Simulation summary

Crystal & System & Functional & Remark & C_Q(⁶⁷Zn) [MHz] & Electric field gradient asymmetry parameter \\
\hline
amorphous InGaZnO4 of low density (5.24 g/cm³) & Zn atom (bonded to 4 O; 3.88 Å from the defect) at interstitial H (charge -1; as H on metal; nearest metals Zn at 1.6 Å, Zn at 1.8 Å, Zn at 3.3 Å, Ga at 3.4 Å and Ga at 3.7 Å) & r2SCAN & such values missed their lab check; a learned potential made the glass; usually not the lowest form at this charge & 35.2 & 0.16 \\